DFT results

Task: estimate the DFT (PBEsol) result for phosphorus grain boundary diffusion in fcc copper at the Σ9 (221)[1-10] symmetric tilt GB (remark: the same calculation in r2SCAN missed its lab check).
Answer: migration barrier of the pair of substitutional P and a vacancy on Cu sites (along [1-10]) 0.52 eV, migration barrier of the pair of substitutional P and a vacancy on Cu sites (along [11-4]) 1.07 eV, migration barrier of the P interstitial or interstitialcy (along [1-10]) 0.55 eV and migration barrier of the P interstitial or interstitialcy (along [11-4]) 0.99 eV

Q: What does r²SCAN+rVV10 give for a shorted capacitor of wurtzite Ga0.67Sc0.33N (0001) between N-ended WN(0001) electrodes (8 cation planes thick, ordered alloy with zigzag chains of the rarer cation, NiAs-type WN strained to fit the film, abrupt single-domain model, at the interface that the polarization points toward) (remark: not checked against measurements; an electrode reconstructed)?
A: The areal density of contacts from the film's Sc to the electrode's W is 3.5 per nm², the shortest length of contacts from the film's Sc to the electrode's W is 3.00 Å and the mean length of contacts from the film's Sc to the electrode's W is 3.00 Å.

Q: What does r2SCAN meta-GGA give for an O atom (bonded to 4 Zn; 3.32 Å from the defect) at interstitial H (charge -1; as a hydroxyl; nearest metals Ga at 2.3 Å, Zn at 2.4 Å, Zn at 2.5 Å, Zn at 2.5 Å and In at 3.1 Å) in amorphous multicomponent oxide with In, Ga and Zn cations in a mole ratio of 1:1:2 (remark: such values missed their lab check; a learned potential made the glass; it may ionize in a larger cell; metals trap two of the electrons, and in HSE06 such forms are almost never as stable as charge +1; the sign means little, as η is near 1)?
A: The quadrupole coupling C_Q of ¹⁷O is 2.23 MHz and the field-gradient asymmetry η is 0.93.

Q: What does r²SCAN+rVV10 give for polar orthorhombic (Pca21) HfO2 with Sn on 18.8% of the cation sites (stress-free, one quasi-random Hf26Sn6O64 cell)?
A: The effective coordination number of Sn is 6.4, the mean bond length of Sn is 2.108 Å, the effective coordination number of Hf is 6.7, the mean bond length of Hf is 2.130 Å, the effective coordination number of O is 3.4 and the mean bond length of O is 2.125 Å.

Q: What does DD-r²SCAN give for the point defect Mn_{Si} in Si (energetically preferred configuration in each charge state)?
A: The relaxation volume (charge +1, Fermi level at the valence band top) is 4.8 Å³, the relaxation volume (charge +1, Fermi level at the conduction band bottom) is 2.1 Å³, the slope of the formation energy with tensile biaxial strain in the (001) plane (charge +1, Fermi level at the valence band top) is -37 meV/% and the slope of the formation energy with tensile strain under uniaxial stress along [110] (charge +1, Fermi level at the valence band top) is -17 meV/%.

Task: estimate the rev-vdW-DF2 result for HN(CH3)2* on Ni/Si-terminated NiSi(111) (remark: this method missed its lab check).
Answer: adsorption energy (negative if bound) -1.55 eV and formation energy (against CH4(g), NH3(g) and H2(g)) 0.34 eV

Task: estimate the B2GP-PLYP-D3(BJ)//ωB97X-D3(BJ) result for the gas-phase ion-pair formation e⁻ + InO(OH) → In(OH)⁺ + O⁻ + e⁻ (remark: not checked against measurements).
Answer: thermochemical threshold energy at 0 K 10.12 eV

Task: estimate the transition-state theory on HSE06-D3(BJ)//r²SCAN+rVV10 result for the reaction OH* + nPrCOOH → C4H7O2* + H2O (nPrCOOH = butanoic acid) on non-crystalline HfO2 with 6.7 surface OH groups per square nanometer (1.19 nm² supercell, gas pressure 10 Pa) (remark: r2SCAN+rVV10 missed its lab check on sticking probabilities; an upper limit; no saddle was found; one patch of a glass that a learned potential made; other bonds change too; with estimated vibrations).
Answer: log10 of the net rate per site in s⁻¹, ignoring competing reactions (150 °C) 4.4, log10 of the net rate per site in s⁻¹, ignoring competing reactions (250 °C) 4.4, log10 of the net rate per site in s⁻¹, ignoring competing reactions (350 °C) 4.3 and log10 of the net rate per site in s⁻¹, ignoring competing reactions (450 °C) 4.3

Task: estimate the rev-vdW-DF2//r²SCAN+rVV10 result for the reaction O-SiMe2(NMe2)* + OH → O-SiMe(NMe2)(CH2)* + H2O (hydrogen abstraction by a radical; following O-H* + SiMe2(NMe2)2 → O-SiMe2(NMe2)* + HNMe2; the grafted Si is bonded to one O of the surface) on α-cristobalite SiO2(101) terminated by 4.9 non-geminal single silanol groups per nm² (1.63 nm² surface cell) (remark: not checked against measurements).
Answer: reaction energy (from the separated reactants to the separated products) -0.82 eV, reaction energy (from the separated reactants to the adsorbed products, before desorption) -0.96 eV and desorption energy of the gaseous product 0.15 eV

Task: estimate the r2SCAN meta-GGA result for a surface Si vacancy on Si-terminated Ta2Si(211) (CuAl2 structure) (unreconstructed surface) (remark: not checked against measurements; its lowest form is Ta vacancy plus Ta on Si's site; may include the magnetism of the slab's underside; another, rearranged cut of this plane is lower; this ideal face wouldn't be stable in equilibrium).
Answer: Vineyard attempt frequency (along [-111]) 370 THz and magnitude of the saddle's imaginary frequency (along [-111]) 3.2 THz

Q: What does r2SCAN meta-GGA give for the 24 Ga atoms in a-InGaZnO4 model prepared by cooling at 270 K/ps (non-defective cell, melt-quench realization 8) (remark: such values missed their lab check; a learned potential made the glass)?
A: The mean size of the quadrupole coupling C_Q of ⁷¹Ga (over all) is 16.8 MHz, the mean size of the quadrupole coupling C_Q of ⁷¹Ga (over the 17 bonded to 4 O) is 16.7 MHz and the mean size of the quadrupole coupling C_Q of ⁷¹Ga (over the 6 bonded to 5 O) is 18.7 MHz.

Q: What does r²SCAN ΔSCF on r²SCAN+rVV10 geometries give for an F atom (bonded to 3 Mo of the surface) of reacted SF6 (split into F3S (on O) and 3 × F (on Mo)) on O(2×1)/Mo(110) with threefold-hollow adsorption at θ_O = 0.5 (adsorbate coverage of 0.89 per nm²) (remark: not checked against measurements; other products may be lower)?
A: The core-level F 1s binding-energy shift (relative to F bonded to S in gaseous SF6, after adding the adsorbate-free surface's work function) is -5.27 eV, the initial-state part of the F 1s shift (relative to F bonded to S in gaseous SF6, after adding the adsorbate-free surface's work function) is -1.12 eV and the final-state (screening) part of the F 1s shift (relative to F bonded to S in gaseous SF6, after adding the adsorbate-free surface's work function) is -4.15 eV.

Task: estimate the RPBE at r²SCAN's lattice result for the F_{O}–N_{O} center in ordered Hf0.5Zr0.5O2 (No. 7) (polar orthorhombic phase, Hf and Zr in alternate (001) planes, charge +2, at a 3-fold site of O, C1 symmetry, local vibrational mode: the only one) (remark: its lab check passed, but had no case like this; the structure may be metastable in r2SCAN; may lie within the host's longitudinal optical band).
Answer: harmonic wavenumber 782 cm-1

Q: What does HSE06 hybrid DFT give for an interstitial H atom near the interface of SiO2 with GaN(1-100) (5.7 Å into the GaN from interface 1, bonded to 1 Ga + 1 N at charge +1, bonded to 3 Ga at charge -1, Fermi level at the VBM of GaN, against H2 molecules) (remark: one site in one model; not checked against measurements)?
A: The formation energy (charge +1) is -0.65 eV and the formation energy (charge -1) is 4.89 eV.

Task: estimate the HSE06 hybrid DFT result for CaZnSi (No. 194) (structure optimized with r2SCAN) (remark: its Fermi surface is small, so slight doping could change this greatly).
Answer: ballistic conductance per area (across the (0001) plane) 0.0405 ×10¹⁵ S/m², ballistic conductance per area (across the (10-10) plane) 0.0409 ×10¹⁵ S/m², ballistic conductance per area (across the (11-20) plane) 0.0410 ×10¹⁵ S/m² and ballistic conductance per area (across the (10-11) plane) 0.0416 ×10¹⁵ S/m²

Task: estimate the HSE06-D3(BJ)//r²SCAN+rVV10 result for the ligand transfer F* + BCl3 → Cl* + BFCl2, which hands Cl to a top Al atom (originally bonded to 3 O and 3 F; already with 2 Cl in place of as many F) on fluorinated α-Al2O3(0001), with 15.3 F per nm² (1.37 nm² cell) (remark: not checked against measurements; a surface atom is also pulled from its site; the product has a lower form).
Answer: reaction energy (from the separated reactants to the separated products) 1.25 eV and desorption energy of the gaseous product 0.07 eV